Computed values

Compound & Symmetry & System & Method & Result \\
\hline
NaNbTe2(10-12) surface & P63/mmc & - & r2SCAN+rVV10 & surface energy 0.6 J/m² \\
KMg2BiTe & Pnma & start: r²SCAN & G0W0@r2SCAN & smallest vertical quasi-particle gap at the G₀W₀ level with an r²SCAN reference 2.13 eV; energy of the minimum direct gap above Eg in r²SCAN-based G₀W₀ 0.00 eV \\